Computed values

Crystal	Case	Theory	Remark	Result
Ti-substituted Pca2₁ Hf0.25Zr0.75O2, 3.12% of cation sites	stress-free, one quasi-random Zr24Hf7TiO64 cell, single domain, axis 1 the long one and 3 along the polarization as counted from fluorite	PBEsol	not checked against measurements	piezoelectric constant e33 -1.64 C/m²; piezoelectric constant e31 -1.95 C/m²; piezoelectric constant e32 -1.90 C/m²; piezoelectric constant e15 -0.35 C/m²; piezoelectric constant e24 0.76 C/m²
polar orthorhombic (Pca21) ZrO2 with Y on 3.12% of the cation sites and Cl on 1.56% of the anion sites	stress-free, one quasi-random Zr31YO63Cl cell, single domain, axis 1 the long one and 3 along the polarization as counted from fluorite	LDA	not checked against measurements	piezoelectric constant e33 -1.80 C/m²; piezoelectric constant e31 -1.25 C/m²; piezoelectric constant e32 -1.71 C/m²; piezoelectric constant e15 -0.20 C/m²; piezoelectric constant e24 0.72 C/m²
polar orthorhombic HfO2 (space group Pca2_1) with 12.5% of the cations replaced by Sc and 6.25% by Mo	stress-free, one quasi-random Hf26Sc4Mo2O64 cell, single domain, axis 1 the long one and 3 along the polarization as counted from fluorite	LDA	not checked against measurements	piezoelectric constant e33 -1.65 C/m²; piezoelectric constant e31 -1.82 C/m²; piezoelectric constant e32 -1.62 C/m²; piezoelectric constant e15 -0.31 C/m²; piezoelectric constant e24 0.70 C/m²
polar orthorhombic HfO2 whose cation sites are 3.12% Al and 3.12% Y, with 1.56% of the O sites vacant to compensate	stress-free, one quasi-random Hf30AlYO63 cell, single domain, axis 1 the long one and 3 along the polarization as counted from fluorite	HSE06	not checked against measurements	piezoelectric constant e33 -1.36 C/m²; piezoelectric constant e31 -2.04 C/m²; piezoelectric constant e32 -1.37 C/m²; piezoelectric constant e15 -0.33 C/m²; piezoelectric constant e24 0.55 C/m²
Pca2₁ HfO2 with 12.5% Y on cation sites, compensated by vacancies on 3.12% of O sites	(001) film at -2% biaxial strain, one quasi-random Hf28Y4O62 cell, single domain, axis 1 the long one and 3 along the polarization as counted from fluorite	r2SCAN	not checked against measurements	piezoelectric constant e33 -0.15 C/m²; piezoelectric constant e31 0.22 C/m²; piezoelectric constant e32 -1.17 C/m²; piezoelectric constant e15 0.39 C/m²; piezoelectric constant e24 0.79 C/m²
Be/Ti co-substituted wurtzite AlN with cation-site fractions of 4.17% Be and 4.17% Ti	stress-free, one quasi-random Al44Be2Ti2N48 cell, single domain	HSE06	not checked against measurements	piezoelectric constant e33 1.57 C/m²; piezoelectric constant e31 -0.54 C/m²; piezoelectric constant e15 -0.26 C/m²; piezoelectric constant e31,f of a clamped film -1.03 C/m²